Calculated properties

We ran r2SCAN on r2SCAN+rVV10 geometries on intact adsorbed AlMe2(OiPr) on F-terminated Si(100)-(2×1) (one F per dimer atom) (coverage 0.85 per nm²) (remark: at best metastable, as a reacted form is lower) and found that its adsorption-induced vacuum level shift ΔE_vac (relative to the surface without adsorbate) is -1.29 eV.
When Os_{Zr} in baddeleyite (zirconium dioxide) (charge -3, spin 1/2, about C1 symmetry, nucleus: O with 1 Os at 2.01 Å and 3 Zr at 2.09 to 2.24 Å, 2.01 Å from the atom with the most spin) is calculated with HSE06 (remark: this charge is never the stable one; the sign means little, as η is near 1), the quadrupolar coupling constant χ of oxygen-17 is 1.81 MHz and the η_EFG is 0.97.
We ran RPBE on r2SCAN+rVV10 geometries on a shorted capacitor of wurtzite AlN (0001) between MoSi2(110) electrodes (8 cation planes thick, tetragonal MoSi2 strained to fit the film, abrupt single-domain model, polarized from bottom to top, with one N vacancy in the outermost layer at the bottom interface, one per 75 Å², neutral cell) (remark: not checked against measurements; an electrode reconstructed) and found that its uncorrected energy cost of creating a vacancy, taking N2 at 0 K as the reference state is 2.77 eV.
When the removal of one surface atom as GaCl3(g) on GaAs(110) slab with 8.9 HCl per nm² adsorbed on its originally bare surface (1.35 nm² cell) is calculated with RPBE//r2SCAN+rVV10 (remark: not checked against measurements; a rebuilt layer, which a real surface needn't reach; an upper bound), the minimum removal energy over the sites sampled, any ligands coming from the surface is -0.07 eV.
We ran HSE06 on the Mg_{C}–C_{i} center in carbon (space group Fd-3m) (charge -1, spin 1/2, about Cs symmetry, nucleus: C with 4 C at 1.50 to 1.56 Å, 2.17 Å from the atom with the most spin, mean of 2 alike) and found that its principal ¹³C hyperfine coupling constant of smallest magnitude is 39.7 MHz, its A(¹³C) principal value (second largest in magnitude) is 40.4 MHz, its largest-magnitude principal component of the carbon-13 HFC tensor is 52.3 MHz and its core-polarization correction to the ¹³C Fermi-contact hyperfine coupling is -2.79 MHz.
We ran r2SCAN molecular dynamics on one impact of a neutral 15 eV Ar atom on bare Ge(100), with buckled dimers (p(2×2)) (incident along the normal, aimed at a point 0.1 Å from the middle of the widest gap between the top atoms, on a line that passes 1.88 Å from Ge 1.6 Å below the top and 0.26 Å from Ge 3.0 Å below the top, slab at 0 K, depths below the host's highest atom, negative above it) (remark: one trajectory, not a mean) and found that its distance from the impinging particle to its closest neighbor after 49.8 fs of simulation time is 1.81 angstrom, its distance from the impinging particle to its closest neighbor after 67.3 fs of simulation time is 2.39 angstrom, its distance from the impinging particle to its closest neighbor after 106.3 fs of simulation time is 2.88 angstrom, its distance from the impinging particle to its closest neighbor after 124.3 fs of simulation time is 3.06 angstrom, its distance from the impinging particle to its closest neighbor after 142.3 fs of simulation time is 3.39 angstrom and its distance from the impinging particle to its closest neighbor after 178.3 fs of simulation time is 4.16 angstrom.
When the Sn_{Ga}–H_{i} center in alpha-gallium(III) nitride (net spin 1 μB at charge +1 and 0 μB at charge 0, in a metastable form at charge +1) is calculated with HSE06 + one-dimensional multiphonon theory (remark: one charge is never the lowest (negative U); from an extrapolated curve; other routes probably dominate; such values missed their lab check badly, and real capture can be far faster), the electron capture cross-section σn at room temperature via direct multiphonon emission, defect charge q = +1 before capture is 3.6e-15 cm², the electron capture cross-section σn at 150 K via direct multiphonon emission, defect charge q = +1 before capture is 2.1e-15 cm², the electron capture cross-section σn at 450 K via direct multiphonon emission, defect charge q = +1 before capture is 6.4e-15 cm², the nonradiative electron capture coefficient at room temperature, direct multiphonon emission, for a center initially in charge state +1 is 9.3e-08 cm³/s and the activation energy of the electron capture cross-section near 300 K, charge state +1 is 0.03 eV.
When Rh_{In} in zinc blende indium(III) phosphide (net spin 0 μB at charge +2 and 1 μB at charge +1) is calculated with HISS (remark: from an extrapolated curve; such barriers missed their lab check, and real ones can be far lower), the classical electron capture barrier at charge +2 from the configuration coordinate diagram is 1.88 eV.
We ran r2SCAN on layered hexagonal AlN (layers constrained to be planar) co-doped with 8.33% Ti on the cation sublattice and 8.33% C on the anion sublattice (stress-free, one quasi-random Al44Ti4C4N44 cell) (remark: not checked against measurements) and found that its a-axis lattice constant is 3.319 angstrom and its lattice constant c is 4.176 angstrom.
When a Pt atom (bonded to 4 C, and to 2 O of the surface) of intact adsorbed Pt(MeCp)Me3 on amorphous InGaZnO4 with 6.9 OH groups/nm² (coverage 0.86 per nm²) is calculated with PBEsol ΔSCF on r2SCAN+rVV10 geometries (remark: its lab check passed, but had no case like this; one small patch, and a learned potential made the glass; the surface is metastable, as it has a lower form; partly dissociated, with a bond stretched by over 18%; its calibration, in a metal, may not carry over; a bond of the surface opens; less sure for a transition metal in a compound), the Pt 4f7/2 core-level binding energy (CLBE, from the surface's pre-adsorption vacuum level, aligned to one measured peak) is 77.88 eV.
When V_O plus 2 N replacing 2 neighboring O, near the a-La2O3/a-SiO2 heterointerface (0.5 Å into the amorphous La2O3 from interface 1) is calculated with HSE06 (remark: one site in one model; involves a charge at which the stack's own anions bond to each other; this method missed its lab check), the thermodynamic transition level ε(+3/+2) relative to the valence band maximum of amorphous La2O3 is 0.10 eV and the thermodynamic transition level ε(+2/0) relative to the valence band maximum of amorphous La2O3 is 1.33 eV.
We ran r2SCAN with half a core hole on a hydroxyl's O at interstitial H (charge +1) in amorphous Ga-Zn-O with Ga:Zn = 1:2 (remark: such values missed their lab check; a learned potential made the glass; most sites include a lasting rearrangement of the glass) and found that its site-averaged O K-edge XANES onset energy (27 sites, 0.25 Mb cross-section criterion, 1 eV broadening, energy scale aligned with the measured ZnO peak) is 533.96 eV, its O K-edge XANES onset energy (minimum across 27 sites, 0.25 Mb cross-section criterion, 1 eV broadening, energy scale aligned with the measured ZnO peak) is 533.39 eV, its maximum O K-edge absorption onset over 27 sites (cross-section threshold 0.25 Mb, 1 eV broadening, calibrated to the measured ZnO peak) is 534.61 eV, its spread (1 s.d.) of the X-ray absorption onset at the oxygen K edge among 27 sites is 0.37 eV, its O K-edge XANES onset at 0.25 Mb (mean of the 7 sites with 1 Ga and 1 Zn nearest neighbours, broadened by 1 eV, energy scale aligned to the measured ZnO peak) is 533.89 eV and its O K-edge XANES onset at 0.25 Mb (mean of the 6 sites with 1 Ga and 2 Zn nearest neighbours, broadened by 1 eV, energy scale aligned to the measured ZnO peak) is 534.16 eV.
We ran spin-polarized r2SCAN+rVV10 on geometries relaxed without spin on a short-circuited CoAl/KNbO3/CoAl (001) heterostructure with Co-terminated CoAl and with KNbO3 in the tetragonal P4mm phase (16 cation planes thick, ending in NbO2 below and KO above, CsCl-type CoAl strained to fit the film, abrupt single-domain model, polarized toward the top interface) (remark: the same calculation in HSE06 missed its lab check; carriers spilled into the film in r2SCAN+rVV10, so barriers and fields reflect a pinned band edge, not the interface) and found that its n-type Schottky barrier with polarisation pointing away from the interface is 0.46 eV, its φBn at the interface where P points from the film into the electrode is -0.25 eV, its p-type SBH (polarization away from the interface) is 1.52 eV and its hole SBH at the interface on the head side of the polarization vector is 2.23 eV.
When hexagonal ZnO (P63mc) in which Ti substitutes for 1.39% of the Zn (dopant concentration 5.9×10²⁰ cm⁻³) (periodic array of neutral dopants, at the undoped r2SCAN lattice, no spin-orbit coupling) is calculated with r2SCAN (remark: not checked against measurements), the first moment of the second-lowest Ti d-derived conduction-band level, measured from the VBM is 3.84 eV, the bottom of the second-lowest Ti d level in the conduction band above the valence band edge is 3.61 eV, the highest energy of the second Ti d-like level from the bottom in the conduction band above the top of the valence band is 4.09 eV, the occupation of the second-lowest conduction-band Ti d level is 0.0 % and the Ti weight of the second-lowest Ti d level in the CB is 46 %.
We ran RPBE//r2SCAN+rVV10 on the ligand transfer F* + Ga(CH3)3 → CH3* + GaF(CH3)2, which hands CH3 to a top Zr atom (originally bonded to 6 F) on β-ZrF4(100) slab (1.54 nm² cell) (remark: r2SCAN+rVV10 missed its lab check on barriers; a higher saddle may lie on the way; a lower path may exist; a more strongly bound state lies off this path) and found that its overall barrier including desorption (largest rise from any state to a later one) is 1.15 eV.
We ran ωB97X-D3(BJ) on the gas-phase reaction Hf(CH3O)3Cp + C6H5OH → Hf(OC6H5)(CH3O)2Cp + CH3OH (second reactant: a molecular model of a phenolic hydroxyl; surface modeled: an oxidised carbon mask, or a resist) and found that its entropy change of the reaction at 298 K and 1 bar is -18.7 J/(mol K).
We ran LDA on wurtzite AlN co-doped with Li (8.33% of cation sites) and Hf (16.7% of cation sites) (stress-free, one quasi-random Al36Hf8Li4N48 cell, uniform polarization reversal through the layered hexagonal structure) (remark: the same calculation in r2SCAN+rVV10 missed its lab check; real films switch at far lower fields) and found that its forward-switching intrinsic Ec, from the steepest gradient of the energy–polarization path is 10.5 MV/cm and its intrinsic Ec from the steepest slope of the path (backward) is 11.8 MV/cm.
We ran G0W0@ωB97X-D3(BJ)//ωB97X-D3(BJ) on gaseous MoCl3(NEt2) (name: trichloro(diethylamido)molybdenum) (remark: not checked against measurements) and found that its vertical ionization energy from occupied level 25 (counted from the HOMO, degenerate levels as one) is 24.4 eV, its vertical ionization energy from occupied level 26 (counted from the HOMO, degenerate levels as one) is 24.7 eV, its vertical ionization energy from occupied level 27 (counted from the HOMO, degenerate levels as one) is 25.0 eV, its vertical ionization energy from occupied level 28 (counted from the HOMO, degenerate levels as one) is 25.2 eV and its vertical ionization energy from occupied level 29 (counted from the HOMO, degenerate levels as one) is 28.5 eV.
We ran HSE06 on r2SCAN geometries on an O atom (bonded to 3 Ga; 2.77 Å from the defect) at interstitial H (charge -1; as H on metal; nearest metals Ga at 1.6 Å, In at 2.5 Å, Ga at 2.7 Å, Ga at 2.8 Å and In at 3.5 Å) in amorphous In-Ga-O with In:Ga = 1:2 (remark: such values missed their lab check; a learned potential made the glass; usually not the lowest form at this charge; includes a lasting rearrangement of the glass) and found that its C_Q (e²qQ/h) of ¹⁷O is 5.32 MHz.
When interstitial H near the orthorhombic HfO2(100)/amorphous SiO2 interface (6.1 Å into the orthorhombic HfO2 from interface 2, bonded to 1 O at charge +1, bonded to 2 Hf at charge -1) is calculated with HISS (remark: one site in one model; a metastable level in HSE06; the H stays a proton, with its electrons on the stack's own atoms; its depth differs with its charge; the same calculation in HSE06 missed its lab check), the (+1/0) charge transition level above the VBM of orthorhombic HfO2 is 6.40 eV.
When Cu_{Au} in purple gold (space group Fm-3m) (rich limits set by the pure elements or spontaneous vacancies, ignoring other compounds) is calculated with PBEsol on r2SCAN geometries (remark: not checked against measurements), the dissolution energy of Cu from bulk Cu (Au-rich) is 0.90 eV and the dissolution energy of Cu from bulk Cu (Al-rich) is -0.46 eV.
We ran optB88-vdW//rev-vdW-DF2 on Zn(ads) on Rh(111) predosed with Zn to 15.9 atoms per nm² (1.01 nm² cell) (remark: the same calculation in rev-vdW-DF2 missed its lab check on clean surfaces) and found that its adsorbate binding energy (negative = attractive) is -0.43 eV and its adsorption energy relative to that on the clean surface (positive = destabilized) is 1.23 eV.
When the Hf_{Al}–O_{N} center in wurtzite aluminum nitride (space group P6_3mc) (charge -1, spin 1/2, about Cs symmetry, nucleus: Al with 3 N at 1.94 to 1.96 Å, 2.7 Å from the atom with the most spin) is calculated with DD-PBE0 on HSE06 geometries (remark: the isotropic part lacks core polarization), the isotropic ²⁷Al HFCC is -92.6 MHz and the ²⁷Al anisotropic hyperfine constant b (A∥ = a + 2b) is -6.29 MHz.
We ran PBEsol on a (110) SrTiO3/SrZrO3 perovskite SL (2 and 2 cation planes in turn, stress-free, space group Pc, pseudocubic axes a ≤ b, single domain at 0 K and fixed strain) (remark: the same calculation in r2SCAN+rVV10 missed its lab check; the cell is polar, so this may be a frozen ferroelectric's response; omits the quantum motion that keeps real SrTiO3 non-polar) and found that its avg. static dielectric constant κ is 60.9, its cross-plane static dielectric constant κ is 82.9, its static dielectric constant along a is 75.5, its εb(0) is 75.5 and its static permittivity εc is 31.7.
We ran r2SCAN on one impact of a neutral 5 eV F atom on W(110) without adsorbates (incident along the normal, on a line that passes 0.87 Å from W at the top and 0.84 Å from W 2.1 Å below the top, slab at 0 K, at the moment of the greatest force on the projectile) (remark: not checked against measurements; one trajectory, not a mean) and found that its potential energy change ΔE_pot from the resting slab and far-off projectile is 2.43 eV.
We ran r2SCAN+rVV10//rev-vdW-DF2 on the RhCl(CO)2* → RhCl(CO)* + CO* step on a mixed Al/Rh-terminated RhAl(110) slab carrying 4.0 co-adsorbed C2H5 per nm² (1.01 nm² cell) (remark: the same calculation in rev-vdW-DF2 missed its lab check on clean surfaces' barriers) and found that its transition-state energy relative to the adsorbed reactant is 0.24 eV, its transition-state energy referenced to the vapour-phase reactant is -3.28 eV and its ΔΔE_TS (covered − clean, each vs. gas phase) is 0.21 eV.
We ran r2SCAN on interstitial Ni in zinc-blende ZnS (space group F-43m) (remark: a lower state may be missing) and found that its number of unpaired electrons per defect of charge +2 is 2, its number of unpaired electrons per defect of charge +1 is 1, its number of unpaired electrons per defect of charge 0 is 0.0, its on-site magnetic moment of Ni in the +2 charge state, integrated over the PAW sphere is 1.31 μ_B and its on-site magnetic moment of Ni in the +1 charge state, integrated over the PAW sphere is 0.78 μ_B.
We ran r2SCAN+rVV10 on the reaction Ge-Se + HF → Ge-F + H-Se of one molecule with one Ge-Se bond in amorphous GeSe (at one 2.4 Å bond picked as typical, with the attacked Ge bonded to 2 Se and 2 Ge, and the leaving Se to 2 Ge at an angle of 96° to the bond) (remark: a learned potential made the glass; the attacked bond doesn't fully break) and found that its calculated supercell bandgap at the Γ point in the transition state is 0.89 eV and its calculated Eg (supercell, Γ, product state) is 0.94 eV.
We ran PBEsol on indium(III) arsenide (space group F-43m) (in compression along [110], other stresses relaxed) and found that its true compressive stress at 12% compression is 10.3 GPa.
When the aqueous oxidation of the Ge-Ge bond of GeH2(GeH3)-GeH3 (a cluster model of germanium) by peracetic acid (3 further explicit waters, etchant at 1 mol/L, one-step oxidation) is calculated with r2SCAN-D4/SMD//B3LYP-D4 (remark: this method missed its lab check; ωB97M-V's barriers for Ge and SiGe are far above those from measured etch rates), the ΔG‡(25 °C, largest rise from reactants or any earlier minimum) is 87.1 kJ mol⁻¹ and the decadic logarithm of the Eyring–Polanyi rate per bond in s⁻¹ at 25 °C with etchant at 1 mol dm⁻³ is -2.5.
When the dissociation of Ru(CO)4* into Ru(CO)3* and CO* on the Ru(0001) surface precovered with CO at 7.9 nm⁻² (1.02 nm² cell) is calculated with RPBE//rev-vdW-DF2 (remark: a ligand is bound by another atom than usual; only an estimate, as no saddle converged), the transition-state energy relative to the adsorbed reactant is 0.28 eV.
We ran RPBE ΔSCF on r2SCAN+rVV10 geometries on a Co atom (in C11H10Co2O5; bonded to 4 C, and to 4 Co of the surface) of the adsorbed product of the step CCTBA → CO* + C11H10Co2O5* (CCTBA dissociates at its Co-C bond) on uncovered (0001) face of cobalt (coverage 1.19 per nm²) (remark: not checked against measurements; the product may have lower forms; about the mean of a spin-split line; less sure for a transition metal in a compound) and found that its core-level Co 2p3/2 binding-energy shift (relative to Co bonded to 5 C and Co in gaseous CCTBA, after adding the adsorbate-free surface's work function) is -2.96 eV.